When rhombohedral GaAg6MgBa2 [R-3m] is calculated with DFT (r2SCAN), the barium electric field gradient (Vzz) is -5.09 ×10²¹ V/m², the Ba-site field-gradient asymmetry parameter is 0.00, the absolute value of eQV_zz/h at the barium nucleus is 29.0 MHz, the highest-frequency Ba NQR line is 14.5 MHz, the magnesium electric field gradient (Vzz) is -2.21 ×10²¹ V/m² and the Mg-site field-gradient asymmetry parameter is 0.00. We ran DFT (r2SCAN) on trigonal RuAgTeO6 [P-31c] and found that its C11 is 236 GPa, its C12 is 125 GPa, its C13 is 42.8 GPa, its C33 is 67.0 GPa, its C44 is 14.5 GPa and its C15 is -0.3 GPa. When orthorhombic Ni6Sr3Sb4As2 [Immm] is calculated with DFT (r2SCAN), the antimony electric field gradient (Vzz) is 22.7 ×10²¹ V/m², the Sb-site field-gradient asymmetry parameter is 0.15, the absolute value of eQV_zz/h at the antimony nucleus is 298 MHz, the highest-frequency Sb NQR line is 89.0 MHz, the arsenic electric field gradient (Vzz) is 12.7 ×10²¹ V/m² and the As-site field-gradient asymmetry parameter is 0.41. When Ca(BF4)3 [P63/m] is calculated with DFT (r2SCAN), the ΔEf is -3.07 eV per atom. We ran r2SCAN shifted to the HSE06 gap on rhombohedral Rh2ZrHfSb2 [R3m] and found that its long-wavelength refractive index is 3.74, its high-frequency dielectric constant is 14.0, its n(589 nm) is 4.46, its optical anisotropy Δn in the long-wavelength limit is 0.000, its Δn at 589 nm is 0.002 and its direct absorption onset at α = 1 μm⁻¹ is 2.43 eV. When cubic Au7Mn [Fm-3m] is calculated with DFT (r2SCAN), the average net Bader charge per Mn atom is 1.07 e and the average net Bader charge per Au atom is -0.15 e. When monoclinic In2Zn3Pd4 [C2/m] is calculated with DFT (r2SCAN), the average net Bader charge per Pd atom is -0.56 e, the average net Bader charge per Zn atom is 0.33 e and the average net Bader charge per In atom is 0.62 e. When ScCoGe3 [Cmmm] is calculated with DFT (r2SCAN), the plasma frequency is 3.73 eV, the r.m.s. Fermi speed is 4.12 ×10⁵ m/s, the ρλ is 15.9 ×10⁻¹⁶ Ω m², the ωp,min is 2.67 eV, the largest principal plasma frequency is 4.18 eV and the resistivity scaling figure of merit ρλ for the best axis is 12.7 ×10⁻¹⁶ Ω m². When LaRu2Sn2B [P4/mmm] is calculated with DFT (r2SCAN), the occupation n_5s per Sn atom is 1.2, the centroid of the occupied Sn 5s PDOS (EF = 0) is -8.40 eV, the occupation n_5p per Sn atom is 2.5, the centroid of the occupied Sn 5p PDOS (EF = 0) is -3.51 eV, the occupation n_2p per B atom is 2.2 and the centroid of the occupied B 2p PDOS (EF = 0) is -4.12 eV. We ran r2SCAN+U on monoclinic FeMgAc2O6 [C2/m] and found that its ΔEf is -2.99 eV per atom. When orthorhombic CoTiSi [Pnma] is calculated with DFT (r2SCAN), the bulk resistivity times mean free path along the axis where the product is largest is 37.2 ×10⁻¹⁶ Ω m² and the degree of transport spin polarisation is -12 %. We ran DFT (r2SCAN) on orthorhombic Er2EuS4 [Pnma] and found that its bulk elastic modulus is 66 GPa.